Computed values

Crystal & Space group & Case & Method & Calculated widest DOS gap near the Fermi level E$_{F}$ [eV] & Calculated HOMO-LUMO gap [eV] \\
\hline
pyrite-type CdSe$_{2}$ & - & neutral Se-on-Cd antisite, 24 atoms per supercell & mBJ & 0.814 & 0.000 \\
In5AlPSb5 & P1 & Ga substituting for In (site 2 of 5), 1 in 20 & HSE12 & 0.645 & 0.645 \\
Sr2ZrGeO6 & Fm-3m & - & DFT (PBEsol) & 4.299 & 4.299 \\
YSc$_{6}$N$_{7}$ & Immm, no. 71 & - & HSE06 hybrid DFT & 0.903 & 0.903 \\
HgGa$_{2}$Se$_{3}$Te & P1, no. 1 & neutral Se-on-Hg antisite, 35 atoms per supercell & HSE06 hybrid DFT & 1.708 & 1.708 \\
MgZnSe$_{2}$ & Pmc2$_{1}$, no. 26 & As on the Se site (site 2 of 2), 1/16 substitution & LDA+U & 1.290 & 0.046 \\
Mg2ZnN2 & C2/m & - & DFT (PBEsol) & 0.600 & 0.600 \\
AgAl$_{3}$As$_{2}$Te$_{2}$ & P$\bar{4}$m2, no. 115 & Se on the Te site, 1/8 substitution & HISS & 1.765 & 1.765 \\
LiH3NI & P21 & neutral H vacancy (site 3 of 3), 24-atom cell & DFT-LDA & 3.164 & 0.551 \\
cubic spinel zinc gallium oxide & - & - & LDA (VWN) & 2.558 & 2.558 \\
AgCuHgSiS$_{4}$ & I$\bar{4}$, no. 82 & Se on the S site, 1/16 substitution & RS-DDH & 1.262 & 1.262 \\
FeC$_{6}$N$_{6}$H$_{8}$O$_{2}$ & C2/m, no. 12 & Si on the N site (next to 2 C), 1/12 substitution & rVV10 & 0.816 & 0.000 \\
BeAg2SiTe4 & I-4 & Fe substituting for Si, 1 in 4 & r2SCAN meta-GGA & 0.367 & 0.000 \\
GaAl$_{2}$PSb$_{2}$ & P3m1, no. 156 & - & HSE06 hybrid DFT & 0.367 & 0.367 \\
Ga$_{2}$SeS & R$\bar{3}$m, no. 166 & neutral vacant S site, 32 atoms per supercell & GW (G0W0 from r2SCAN) & 1.149 & 1.149 \\
Cs$_{4}$In$_{2}$S$_{5}$ & P$\bar{1}$, no. 2 & Rb on the Cs site (3-fold site), 1/16 substitution & HSE06 hybrid DFT & 3.305 & 3.305 \\